gaseous ZrCl4(AsH3), name: (arsine)tetrachlorozirconium by binary-encounter-Bethe (BEB) theory on Hartree-Fock orbitals with an ωB97M-V threshold (remark: not checked against measurements; Hartree-Fock's electronic state may differ from DFT's) => ionization rate constant K_iz for Maxwellian electrons at T_e = 2 eV 3e-16 m³/s, ionization rate constant K_iz for Maxwellian electrons at T_e = 3 eV 3.2e-15 m³/s, ionization rate constant K_iz for Maxwellian electrons at T_e = 5 eV 2.4e-14 m³/s, ionization rate constant K_iz for Maxwellian electrons at T_e = 10 eV 1.4e-13 m³/s
gaseous C2H3F, name: fluoroethylene by binary-encounter-Bethe (BEB) theory on Hartree-Fock orbitals with an ωB97M-V threshold (remark: not checked against measurements) => ionization rate constant K_iz for Maxwellian electrons at T_e = 2 eV 8.8e-17 m³/s, ionization rate constant K_iz for Maxwellian electrons at T_e = 3 eV 7.4e-16 m³/s, ionization rate constant K_iz for Maxwellian electrons at T_e = 5 eV 5.2e-15 m³/s, ionization rate constant K_iz for Maxwellian electrons at T_e = 10 eV 3e-14 m³/s
gaseous TaBr4, name: tantalum tetrabromide by binary-encounter-Bethe (BEB) theory on Hartree-Fock orbitals with an ωB97M-V threshold (remark: not checked against measurements; Hartree-Fock's electronic state may differ from DFT's) => ionization rate constant K_iz for Maxwellian electrons at T_e = 2 eV 6.3e-16 m³/s, ionization rate constant K_iz for Maxwellian electrons at T_e = 3 eV 4.7e-15 m³/s, ionization rate constant K_iz for Maxwellian electrons at T_e = 5 eV 3e-14 m³/s, ionization rate constant K_iz for Maxwellian electrons at T_e = 10 eV 1.5e-13 m³/s
gaseous MoF6, name: molybdenum hexafluoride by binary-encounter-Bethe (BEB) theory on Hartree-Fock orbitals with an ωB97M-V threshold (remark: not checked against measurements; Hartree-Fock's electronic state may differ from DFT's) => ionization rate constant K_iz for Maxwellian electrons at T_e = 2 eV 8e-18 m³/s, ionization rate constant K_iz for Maxwellian electrons at T_e = 3 eV 1.8e-16 m³/s, ionization rate constant K_iz for Maxwellian electrons at T_e = 5 eV 2.7e-15 m³/s, ionization rate constant K_iz for Maxwellian electrons at T_e = 10 eV 2.7e-14 m³/s
gaseous WOBr, name: bromooxotungsten by binary-encounter-Bethe (BEB) theory on Hartree-Fock orbitals with an ωB97M-V threshold (remark: not checked against measurements; Hartree-Fock's electronic state may differ from DFT's) => ionization rate constant K_iz for Maxwellian electrons at T_e = 2 eV 2.8e-16 m³/s, ionization rate constant K_iz for Maxwellian electrons at T_e = 3 eV 2.2e-15 m³/s, ionization rate constant K_iz for Maxwellian electrons at T_e = 5 eV 1.4e-14 m³/s, ionization rate constant K_iz for Maxwellian electrons at T_e = 10 eV 7.1e-14 m³/s
gaseous WF, name: tungsten monofluoride by binary-encounter-Bethe (BEB) theory on Hartree-Fock orbitals with an ωB97M-V threshold (remark: not checked against measurements; its ionization threshold is unsure; Hartree-Fock's electronic state may differ from DFT's) => ionization rate constant K_iz for Maxwellian electrons at T_e = 2 eV 4.9e-16 m³/s, ionization rate constant K_iz for Maxwellian electrons at T_e = 3 eV 2.9e-15 m³/s, ionization rate constant K_iz for Maxwellian electrons at T_e = 5 eV 1.4e-14 m³/s, ionization rate constant K_iz for Maxwellian electrons at T_e = 10 eV 5.7e-14 m³/s
gaseous FeCl, name: iron monochloride by binary-encounter-Bethe (BEB) theory on Hartree-Fock orbitals with an ωB97M-V threshold (remark: not checked against measurements; Hartree-Fock's electronic state may differ from DFT's; a ground state's spin is unsure) => ionization rate constant K_iz for Maxwellian electrons at T_e = 2 eV 4.5e-16 m³/s, ionization rate constant K_iz for Maxwellian electrons at T_e = 3 eV 2.7e-15 m³/s, ionization rate constant K_iz for Maxwellian electrons at T_e = 5 eV 1.4e-14 m³/s, ionization rate constant K_iz for Maxwellian electrons at T_e = 10 eV 5.9e-14 m³/s
gaseous WF4(OH), name: tetrafluoro(hydroxo)tungsten by binary-encounter-Bethe (BEB) theory on Hartree-Fock orbitals with an ωB97M-V threshold (remark: not checked against measurements; Hartree-Fock's electronic state may differ from DFT's) => ionization rate constant K_iz for Maxwellian electrons at T_e = 2 eV 5.9e-17 m³/s, ionization rate constant K_iz for Maxwellian electrons at T_e = 3 eV 5.1e-16 m³/s, ionization rate constant K_iz for Maxwellian electrons at T_e = 5 eV 4.5e-15 m³/s, ionization rate constant K_iz for Maxwellian electrons at T_e = 10 eV 3.4e-14 m³/s
gaseous ZrCl(OH)3, name: chlorotrihydroxozirconium by binary-encounter-Bethe (BEB) theory on Hartree-Fock orbitals with an ωB97M-V threshold (remark: not checked against measurements; Hartree-Fock's electronic state may differ from DFT's) => ionization rate constant K_iz for Maxwellian electrons at T_e = 2 eV 1.9e-16 m³/s, ionization rate constant K_iz for Maxwellian electrons at T_e = 3 eV 1.8e-15 m³/s, ionization rate constant K_iz for Maxwellian electrons at T_e = 5 eV 1.4e-14 m³/s, ionization rate constant K_iz for Maxwellian electrons at T_e = 10 eV 7.6e-14 m³/s
gaseous Zn(NMe2), name: (dimethylamido)zinc by binary-encounter-Bethe (BEB) theory on Hartree-Fock orbitals with an ωB97M-V threshold (remark: not checked against measurements) => ionization rate constant K_iz for Maxwellian electrons at T_e = 2 eV 7e-16 m³/s, ionization rate constant K_iz for Maxwellian electrons at T_e = 3 eV 3.9e-15 m³/s, ionization rate constant K_iz for Maxwellian electrons at T_e = 5 eV 1.9e-14 m³/s, ionization rate constant K_iz for Maxwellian electrons at T_e = 10 eV 8.4e-14 m³/s
gaseous Hf(NMe2)2(OEt), name: bis(dimethylamido)(ethoxo)hafnium by binary-encounter-Bethe (BEB) theory on Hartree-Fock orbitals with an ωB97M-V threshold (remark: not checked against measurements; Hartree-Fock's electronic state may differ from DFT's) => ionization rate constant K_iz for Maxwellian electrons at T_e = 2 eV 2.1e-15 m³/s, ionization rate constant K_iz for Maxwellian electrons at T_e = 3 eV 9.4e-15 m³/s, ionization rate constant K_iz for Maxwellian electrons at T_e = 5 eV 4.4e-14 m³/s, ionization rate constant K_iz for Maxwellian electrons at T_e = 10 eV 2e-13 m³/s
gaseous Ga(CH2Ph)Cl2, name: (benzyl)dichlorogallium by binary-encounter-Bethe (BEB) theory on Hartree-Fock orbitals with an ωB97M-V threshold (remark: not checked against measurements) => ionization rate constant K_iz for Maxwellian electrons at T_e = 2 eV 6.2e-16 m³/s, ionization rate constant K_iz for Maxwellian electrons at T_e = 3 eV 4.7e-15 m³/s, ionization rate constant K_iz for Maxwellian electrons at T_e = 5 eV 3e-14 m³/s, ionization rate constant K_iz for Maxwellian electrons at T_e = 10 eV 1.6e-13 m³/s
gaseous MoMeCl2, name: dichloro(methyl)molybdenum by binary-encounter-Bethe (BEB) theory on Hartree-Fock orbitals with an ωB97M-V threshold (remark: not checked against measurements; Hartree-Fock's electronic state may differ from DFT's) => ionization rate constant K_iz for Maxwellian electrons at T_e = 2 eV 2.9e-16 m³/s, ionization rate constant K_iz for Maxwellian electrons at T_e = 3 eV 2.5e-15 m³/s, ionization rate constant K_iz for Maxwellian electrons at T_e = 5 eV 1.8e-14 m³/s, ionization rate constant K_iz for Maxwellian electrons at T_e = 10 eV 9.4e-14 m³/s
gaseous AlH2(nBu), name: butyldihydridoaluminium by binary-encounter-Bethe (BEB) theory on Hartree-Fock orbitals with an ωB97M-V threshold (remark: not checked against measurements) => ionization rate constant K_iz for Maxwellian electrons at T_e = 2 eV 3.3e-16 m³/s, ionization rate constant K_iz for Maxwellian electrons at T_e = 3 eV 2.8e-15 m³/s, ionization rate constant K_iz for Maxwellian electrons at T_e = 5 eV 1.9e-14 m³/s, ionization rate constant K_iz for Maxwellian electrons at T_e = 10 eV 1e-13 m³/s
gaseous SnMe3, name: trimethyltin by binary-encounter-Bethe (BEB) theory on Hartree-Fock orbitals with an ωB97M-V threshold (remark: not checked against measurements) => ionization rate constant K_iz for Maxwellian electrons at T_e = 2 eV 8e-16 m³/s, ionization rate constant K_iz for Maxwellian electrons at T_e = 3 eV 4.5e-15 m³/s, ionization rate constant K_iz for Maxwellian electrons at T_e = 5 eV 2.3e-14 m³/s, ionization rate constant K_iz for Maxwellian electrons at T_e = 10 eV 1.1e-13 m³/s
gaseous CoH, name: cobalt monohydride by binary-encounter-Bethe (BEB) theory on Hartree-Fock orbitals with an ωB97M-V threshold (remark: not checked against measurements; Hartree-Fock's electronic state may differ from DFT's) => ionization rate constant K_iz for Maxwellian electrons at T_e = 2 eV 4e-16 m³/s, ionization rate constant K_iz for Maxwellian electrons at T_e = 3 eV 2.2e-15 m³/s, ionization rate constant K_iz for Maxwellian electrons at T_e = 5 eV 1e-14 m³/s, ionization rate constant K_iz for Maxwellian electrons at T_e = 10 eV 3.9e-14 m³/s
gaseous Mo(NtBu)2(NMe2)2, name: bis(tert-butylimido)bis(dimethylamido)molybdenum by binary-encounter-Bethe (BEB) theory on Hartree-Fock orbitals with an ωB97M-V threshold (remark: not checked against measurements; Hartree-Fock's electronic state may differ from DFT's) => ionization rate constant K_iz for Maxwellian electrons at T_e = 2 eV 1.4e-15 m³/s, ionization rate constant K_iz for Maxwellian electrons at T_e = 3 eV 9.1e-15 m³/s, ionization rate constant K_iz for Maxwellian electrons at T_e = 5 eV 5.6e-14 m³/s, ionization rate constant K_iz for Maxwellian electrons at T_e = 10 eV 3e-13 m³/s
gaseous Ru(cod)(CO)2, name: dicarbonyl(1,5-cyclooctadiene)ruthenium by binary-encounter-Bethe (BEB) theory on Hartree-Fock orbitals with an ωB97M-V threshold (remark: not checked against measurements; Hartree-Fock's electronic state may differ from DFT's) => ionization rate constant K_iz for Maxwellian electrons at T_e = 2 eV 1.1e-15 m³/s, ionization rate constant K_iz for Maxwellian electrons at T_e = 3 eV 7.2e-15 m³/s, ionization rate constant K_iz for Maxwellian electrons at T_e = 5 eV 4e-14 m³/s, ionization rate constant K_iz for Maxwellian electrons at T_e = 10 eV 2e-13 m³/s
gaseous YS, name: yttrium monosulfide by binary-encounter-Bethe (BEB) theory on Hartree-Fock orbitals with an ωB97M-V threshold (remark: not checked against measurements; Hartree-Fock's electronic state may differ from DFT's) => ionization rate constant K_iz for Maxwellian electrons at T_e = 2 eV 2.5e-15 m³/s, ionization rate constant K_iz for Maxwellian electrons at T_e = 3 eV 1.1e-14 m³/s, ionization rate constant K_iz for Maxwellian electrons at T_e = 5 eV 4.2e-14 m³/s, ionization rate constant K_iz for Maxwellian electrons at T_e = 10 eV 1.3e-13 m³/s
gaseous As(SiH3)2, name: bis(silyl)arsenic by binary-encounter-Bethe (BEB) theory on Hartree-Fock orbitals with an ωB97M-V threshold (remark: not checked against measurements) => ionization rate constant K_iz for Maxwellian electrons at T_e = 2 eV 5.5e-16 m³/s, ionization rate constant K_iz for Maxwellian electrons at T_e = 3 eV 4e-15 m³/s, ionization rate constant K_iz for Maxwellian electrons at T_e = 5 eV 2.3e-14 m³/s, ionization rate constant K_iz for Maxwellian electrons at T_e = 10 eV 1.1e-13 m³/s
gaseous SiCl2(OSiH3), name: dichloro(siloxo)silicon by binary-encounter-Bethe (BEB) theory on Hartree-Fock orbitals with an ωB97M-V threshold (remark: not checked against measurements) => ionization rate constant K_iz for Maxwellian electrons at T_e = 2 eV 2.8e-16 m³/s, ionization rate constant K_iz for Maxwellian electrons at T_e = 3 eV 2.3e-15 m³/s, ionization rate constant K_iz for Maxwellian electrons at T_e = 5 eV 1.6e-14 m³/s, ionization rate constant K_iz for Maxwellian electrons at T_e = 10 eV 9.1e-14 m³/s
gaseous ZnEtBr, name: bromo(ethyl)zinc by binary-encounter-Bethe (BEB) theory on Hartree-Fock orbitals with an ωB97M-V threshold (remark: not checked against measurements) => ionization rate constant K_iz for Maxwellian electrons at T_e = 2 eV 3.3e-16 m³/s, ionization rate constant K_iz for Maxwellian electrons at T_e = 3 eV 2.8e-15 m³/s, ionization rate constant K_iz for Maxwellian electrons at T_e = 5 eV 1.8e-14 m³/s, ionization rate constant K_iz for Maxwellian electrons at T_e = 10 eV 8.9e-14 m³/s
gaseous MoCp, name: (cyclopentadienyl)molybdenum by binary-encounter-Bethe (BEB) theory on Hartree-Fock orbitals with an ωB97M-V threshold (remark: not checked against measurements; Hartree-Fock's electronic state may differ from DFT's) => ionization rate constant K_iz for Maxwellian electrons at T_e = 2 eV 1.9e-15 m³/s, ionization rate constant K_iz for Maxwellian electrons at T_e = 3 eV 8.8e-15 m³/s, ionization rate constant K_iz for Maxwellian electrons at T_e = 5 eV 3.7e-14 m³/s, ionization rate constant K_iz for Maxwellian electrons at T_e = 10 eV 1.4e-13 m³/s
gaseous AlCl(OH)2, name: chlorodihydroxoaluminium by binary-encounter-Bethe (BEB) theory on Hartree-Fock orbitals with an ωB97M-V threshold (remark: not checked against measurements) => ionization rate constant K_iz for Maxwellian electrons at T_e = 2 eV 8.7e-17 m³/s, ionization rate constant K_iz for Maxwellian electrons at T_e = 3 eV 1e-15 m³/s, ionization rate constant K_iz for Maxwellian electrons at T_e = 5 eV 8.5e-15 m³/s, ionization rate constant K_iz for Maxwellian electrons at T_e = 10 eV 5.2e-14 m³/s